Calculated properties

- Ir(111) with 1.0 Br per nm² on its terrace, etch step *IrBr2 + *Br → IrBr3(g) (the Ir is an adatom, and takes Br from the terrace), 1.02 nm² cell: RPBE//r²SCAN+rVV10 (remark: not checked against measurements; the open-shell product is less sure; the product is barely a minimum) desorption energy of the volatile product 2.90 eV
- cleavage of the Ge–Si bond by aqueous HF2⁻ in the Ge(SiH3)3-SiH3 cluster model of SiGe, direct mechanism with no adduct intermediate, 3 additional explicit waters, etchant concentration 1 mol/L: ωB97M-V/SMD//B3LYP-D4 (remark: this method missed its lab check; the change with temperature is unreliable; ωB97M-V's barriers for Ge and SiGe are far above those from measured etch rates) overall free-energy barrier ΔG‡ (80 °C, largest climb from the reactants or any earlier minimum) 187.0 kJ/mol, per-bond log10 TST rate (rate in s⁻¹) for 1 M etchant at T = 80 °C -14.8
- MgCp2 adsorbed on hydroxylated anatase TiO2(001), with 4.7 terminal OH per nm², coverage 0.78 per nm², intact: rev-vdW-DF2//r²SCAN+rVV10 (remark: not checked against measurements; partly dissociated, with a bond stretched by over 18%; the real surface's reconstruction is left out) E_ads (negative for stable adsorption) -0.61 eV
- isolated Ag adatom on 2 ML of pseudomorphic Ag on W(110): r²SCAN+rVV10 (remark: this method missed its lab check on metal adatoms; the added element's arrangement is assumed) ΔE_ads from the free atom (negative = exothermic) -2.542 eV
- Si(100)-(2×1) with F-saturated dimers (1 F on each dimer Si), one impact of a neutral 25 eV Ar atom, incident along the normal, aimed at a point 0.1 Å from the highest Si atom, on a line that passes 0.59 Å from F 1.5 Å above the top and 0.10 Å from Si at the top, slab at 0 K: r²SCAN molecular dynamics (remark: not checked against measurements; one trajectory, not a mean) number of the slab's bonds left broken (between the atoms that remain, after relaxing) 2, number of new bonds in the slab (between the atoms that remain, after relaxing) 2
- short-circuited WN(0001)/Pca2_1-ZrO2(001)/WN(0001) heterostructure with each electrode terminated by its W plane, single-domain slab with 8 cation planes, WN in the NiAs structure strained to fit it, atomically abrupt interfaces, polarization measured from the cubic fluorite structure: r²SCAN+rVV10 (remark: not checked against measurements) mean out-of-plane polar cation–anion displacement δz in the bulk crystal 0.29 Å
- adsorbed P atom on CoAl(110) with mixed Al–Co termination: rev-vdW-DF2 (remark: this method missed its lab check) reaction energy of formation from gaseous PH3 and gaseous H2 -1.59 eV
- tetragonal (P42/nmc) ZrO2 co-doped with 6.25 at.% Al and 6.25 at.% Ta (cation basis), on a (001) polar-phase template at -2% epitaxial strain, in its own energetically favored orientation, one Zr28Al2Ta2O64 quasirandom configuration: r2SCAN (remark: not checked against measurements; the tetragonal cell is distorted, and is tetragonal only on average) pseudocubic lattice parameter, shortest axis 4.930 Å, intermediate pseudo-cubic cell parameter 5.130 Å, longest edge of the pseudocubic cell 5.189 Å
- gas-phase ion-pair formation e⁻ + BCl(NEtMe) → B(NEtMe)⁺ + Cl⁻ + e⁻: CCSD(T)//ωB97X-D3(BJ) (remark: not checked against measurements) 0 K thermochemical threshold energy 8.27 eV
- gas-phase ion-pair formation e⁻ + AlCl3(PMe3) → AlCl2(PMe3)⁺ + Cl⁻ + e⁻: ωB97M-V//ωB97X-D3(BJ) (remark: not checked against measurements) 0 K thermochemical threshold energy 7.33 eV
- breakup of a C6 chain into 2 CCC units (all species adsorbed) on the (111) face of rhodium, chain-C6: a chain of bare carbon atoms: rev-vdW-DF2 (remark: this method missed its lab check; the surface itself rearranges) barrier height from the adsorbed reactant to the transition state 1.59 eV
- alpha-quartz SiO2 (P3221, No. 154), Be atom occupying a Si lattice site (BeSi), net magnetization 1 μB (q = -1), 0 μB (q = -2): HSE06 (remark: such barriers missed their lab check, and real ones can be far lower) classical thermal barrier for electron capture from the 1D configuration-coordinate model, starting charge state -1 0.89 eV, nonradiative electron capture barrier in the Marcus approximation, charge state -1 before capture 1.88 eV
- gaseous CpH, N2 bath gas at 100 Pa, reactant at 10 Pa: unimolecular rate theory on r²SCAN-D4//PBE0-D3(BJ) (remark: the same calculation in ωB97M-V missed its lab check on main-group rates; faster routes may be missing) log10(k_max / s⁻¹) for total one-step unimolecular decomposition at 100 °C, with k_max an upper bound -28.3, log10(k_max / s⁻¹) for total one-step unimolecular decomposition at 200 °C, with k_max an upper bound -18.7, log10(k_max / s⁻¹) for total one-step unimolecular decomposition at 300 °C, with k_max an upper bound -12.4, log10(k_max / s⁻¹) for total one-step unimolecular decomposition at 400 °C, with k_max an upper bound -8.0, lower bound on the temperature at which the total one-step unimolecular decomposition rate reaches 0.01 s⁻¹ 610 °C
- single In atom on suspended 1H-MoS2 monolayer with a 21.8° 5-7 tilt grain boundary having S-S bonds, as adsorbed, periodic sheet model with 120 atoms: HSE06+rVV10 on r²SCAN+rVV10 geometries (remark: the cell has a second, opposite boundary; the spin state depends on the k-mesh) E_HOMO − E_vac (atom side) -5.51 eV, energy of the lowest unoccupied state referenced to the atom-side vacuum level -5.13 eV
- O2 on fluorinated bixbyite Y2O3(111) (3.1 bridging F/nm²), undissociated, 0.52 molecules/nm²: RPBE-D3//r²SCAN+rVV10 (remark: not checked against measurements) E_ads (negative for stable adsorption) -0.13 eV
- 4H-SiC, N-N pair (N_{i}–N_{i}), 4H polytype, charge -2, Cs symmetry, local vibrational mode: the 4th highest of 6 found about its light atoms, mostly of atoms other than the defect's N and N: r2SCAN (remark: further local modes may be missing) harmonic frequency 1018 cm^-1, harmonic frequency with ¹⁵N substituted for ¹⁴N at both N atoms of the defect 1016 cm^-1, harmonic vibrational frequency with carbon-13 substituted for carbon-12 at a neighbouring site 1.44 Å from the defect's nitrogen atom 993 cm^-1
- gas-phase dissociation SnMe3(OPh)⁻ → SnMe3⁻ + OPh: ωB97M-V//ωB97X-D3(BJ) (remark: not checked against measurements) ΔE_diss(0 K) 1.50 eV
- amorphous HfO2 with 6.7 OH groups/nm², intact adsorbed acetic acid, adsorption density 0.84 nm⁻²: r²SCAN on r²SCAN+rVV10 geometries (remark: one small patch, and a learned potential made the glass) vacuum-level shift upon adsorption (vs. the adsorbate-free surface) -0.19 eV
- dissociation of adsorbed CHOH into adsorbed HCO and H on the N/Ti-terminated TiN(100) surface: harmonic transition-state theory on rev-vdW-DF2 (remark: this method missed its lab check on barriers) base-10 logarithm of the forward reaction rate constant in s⁻¹ at 200 °C 8.7, base-10 logarithm of the forward reaction rate constant in s⁻¹ at 300 °C 9.4, base-10 logarithm of the forward reaction rate constant in s⁻¹ at 400 °C 9.9, log10 of the reverse rate constant in s⁻¹ at 300 °C, per site at unit coverages 7.2
- NH2/NH-terminated a-Si3N4 (4.3 NH2 nm⁻², 4.3 NH nm⁻²), surface N atom (bonded to H and Si, and to O of the adsorbate; 0.5 Å below the adsorbate-free surface's top heavy atom) beside reacted O2 (split into O (on N) and O (on Si)), adsorption density 0.86 nm⁻²: r²SCAN on r²SCAN+rVV10 geometries (remark: one small patch, and a learned potential made the glass; the surface is metastable, as it has a lower form; other products may be lower; less sure, as electrons probably drifted into a level that the hole pulls down) Bader atomic charge q(N) in the core-hole final state, hole charge counted -0.86 e
- pseudomorphic Ru on bare TiN(111), ending in Ti: r²SCAN+rVV10 biaxial misfit strain relative to the film's own hcp (0001) plane (tensile positive) 10.8 %
- thermal ALD of molybdenum films on Mo(110) from MoF6, with H2 as the second reactant, doses: 10 Pa for 2 s then 100 Pa for 10 s, with 5 s purges: a mean-field microkinetic model on optB88-vdW//rev-vdW-DF2 (worse than guessing on published processes) (remark: this model missed its lab check; no growth of Mo; that may be false, as this functional puts deposition too far uphill) net areal density of Mo atoms added per cycle at 100 °C 0.00 atoms/nm², net areal density of Mo atoms added per cycle at 200 °C 0.00 atoms/nm²
- gaseous Al(C2H5)Br2, N2 bath gas at 100 Pa, reactant at 10 Pa: unimolecular rate theory on r²SCAN-D4//PBE0-D3(BJ) (remark: the same calculation in ωB97M-V missed its lab check on main-group rates) log10 of the summed rate of all one-step unimolecular decomposition pathways in s⁻¹ at 100 °C -7.1, log10 of the summed rate of all one-step unimolecular decomposition pathways in s⁻¹ at 200 °C -2.9, log10 of the summed rate of all one-step unimolecular decomposition pathways in s⁻¹ at 300 °C -0.2, log10 of the summed rate of all one-step unimolecular decomposition pathways in s⁻¹ at 400 °C 1.8, temperature at which the total single-step unimolecular decomposition rate constant reaches 0.01 s⁻¹ 230 °C
- a-In–Ga–Zn–O with cation ratio In:Ga:Zn = 1:3:2, Ga atom (neighbours O at 1.81, 1.85 and 1.85 Å; H at 1.64 Å; nearest metal Ga at 3.06 Å; 1.64 Å from the defect) at an O vacancy holding two H (charge 0; as two H on metals; the missing O was bonded to 2 Ga and 1 Zn; nearest metals Ga at 1.7 Å, Zn at 2.0 Å, Ga at 2.0 Å, Ga at 3.1 Å and In at 3.4 Å): LAK ΔSCF on r²SCAN geometries (remark: not checked against measurements; a learned potential made the glass) Ga 2p core-level shift (CLS) from the mean Ga binding energy in the pristine film 0.00 eV